First-principles data

- α-cristobalite SiO2(101) with 4.9 Si-CH3 per nm², surface C atom (bonded to 3 H, and to C of the adsorbate; 0.5 Å above the adsorbate-free surface's top heavy atom) beside reacted CO (turned into C2H3O (with CH3 from the slab, on Si)), coverage 0.61 per nm²: PBEsol ΔSCF on r2SCAN+rVV10 geometries (remark: its lab check passed, but had no case like this; other products may be lower) core-level C 1s binding energy (from the vacuum level of the adsorbate-free surface, calibrated to one measured line) 289.88 eV
- Ge(100)-(2×1), with one OH and one H on each dimer, and every OH on the same side of the row, C atom (in C9H24HfN3; bonded to 2 H, N and C; one of 3 alike) of the adsorbed product of the step O-H* + Hf(NEtMe)4 → O-Hf(NEtMe)3* + HNEtMe, coverage 0.78 per nm²: HSE06 ΔSCF on r2SCAN+rVV10 geometries (remark: its lab check passed, but had no case like this; the product may have lower forms) core-level C 1s binding energy (from the vacuum level of the adsorbate-free surface, calibrated to one measured line) 290.31 eV
- monoclinic HfO2(-111) hydroxylated to 2.3 bridged and 2.3 terminal OH groups/nm², C atom (bonded to 2 H, O and C) of intact adsorbed SiMe3(OEt), adsorbed at a surface density of 0.76 × 10¹⁴ per cm²: r2SCAN ΔSCF on r2SCAN+rVV10 geometries (remark: its lab check passed, but had no case like this) core-level C 1s binding energy (from the vacuum level of the adsorbate-free surface, calibrated to one measured line) 291.65 eV
- clean NiSi(010) (Pnma setting, b the shortest axis), C atom (bonded to 3 H and N; one of 2 alike) of intact adsorbed HNMe2, adsorbed at a surface density of 0.89 × 10¹⁴ per cm²: r2SCAN ΔSCF on r2SCAN+rVV10 geometries (remark: its lab check passed, but had no case like this; the thin slab distorts; the surface is metastable, as it has a lower form) core-level C 1s binding energy (from the Fermi level, calibrated to one measured line) 286.34 eV
- fully oxygen-covered TiN(111), with the O adatoms extending the N sublattice and a third of them carrying H, C atom (in C2H8N, which has no bond to the surface; bonded to 3 H and N; one of 2 alike) of reacted HNMe2 (turned into C2H8N (with H from the slab, with no bond to the surface)), adsorbed at a surface density of 1.08 × 10¹⁴ per cm²: PBEsol ΔSCF on r2SCAN+rVV10 geometries (remark: its lab check passed, but had no case like this; an idealized termination; other products may be lower; the hole is probably overscreened in this small cell; a charge-transfer final state, so the main line may lie higher) core-level C 1s binding energy (from the Fermi level, calibrated to one measured line) 287.65 eV
- bare Al(111), C atom (in C8H10O2Ru; bonded to 2 H, C and Ru; one of 2 alike) of the adsorbed product of the step Ru(dmbd)(CO)3 → Ru(dmbd)(CO)2* + CO* (dmbd = 2,3-dimethylbutadiene), coverage 0.91 per nm²: r2SCAN ΔSCF on r2SCAN+rVV10 geometries (remark: its lab check passed, but had no case like this; the product may have lower forms) core-level C 1s binding energy (from the Fermi level, calibrated to one measured line) 284.21 eV
- 2×1-reconstructed Si(100) slab with both atoms of every dimer singly H-terminated, C atom (in C2H6Al; bonded to 3 H and Al; one of 2 alike) of the adsorbed product of the step Si-H* + AlMe3 → Si-AlMe2* + CH4, adsorbed at a surface density of 0.85 × 10¹⁴ per cm²: HSE06 ΔSCF on r2SCAN+rVV10 geometries (remark: its lab check passed, but had no case like this; the product may have lower forms) core-level C 1s binding energy (from the vacuum level of the adsorbate-free surface, calibrated to one measured line) 288.55 eV
- clean Ru(0001) surface, C atom (bonded to 3 H and C, and to Ru of the surface) of intact adsorbed acetylacetone (enol), adsorbed at a surface density of 0.99 × 10¹⁴ per cm²: PBEsol ΔSCF on r2SCAN+rVV10 geometries (remark: its lab check passed, but had no case like this) core-level C 1s binding energy (from the Fermi level, calibrated to one measured line) 284.97 eV
- bare α-Al2O3(0001), C atom (bonded to 3 H and N; one of 3 alike) of intact adsorbed NMe3, coverage 0.73 per nm²: PBEsol ΔSCF on r2SCAN+rVV10 geometries core-level C 1s binding energy (from the vacuum level of the adsorbate-free surface, calibrated to one measured line) 291.38 eV
- uncovered, distorted (100) face of TaN in its cubic phase, C atom (bonded to H and 2 C, and to Ta of the surface; C-C 1.44 to 1.52 Å, C-surface Ta 2.37 Å; one of 4 alike) of intact adsorbed aniline, adsorbed at a surface density of 0.65 × 10¹⁴ per cm²: PBEsol ΔSCF on r2SCAN+rVV10 geometries (remark: its lab check passed, but had no case like this; the thin slab distorts; the surface is metastable, as it has a lower form; the slab is probably too thin, so it may be 0.4 eV off) core-level C 1s binding energy (from the Fermi level, calibrated to one measured line) 284.44 eV
- clean (110) surface of RuAl, C atom (bonded to 3 H and N; one of 2 alike) of intact adsorbed SiMe3(NMe2), adsorbed at a surface density of 1.00 × 10¹⁴ per cm²: r2SCAN ΔSCF on r2SCAN+rVV10 geometries (remark: its lab check passed, but had no case like this) core-level C 1s binding energy (from the Fermi level, calibrated to one measured line) 285.70 eV
- Ir(111) surface with a 1/4 ML (2×2) oxygen overlayer in fcc hollow sites, C atom (in CH; bonded to H, and to O and Ir of the surface) of reacted CH2 (split into CH (on Ir and O) and H (on Ir)), adsorbed at a surface density of 0.98 × 10¹⁴ per cm²: RPBE ΔSCF on r2SCAN+rVV10 geometries (remark: other products may be lower) core-level C 1s binding energy (from the Fermi level, calibrated to one measured line) 285.13 eV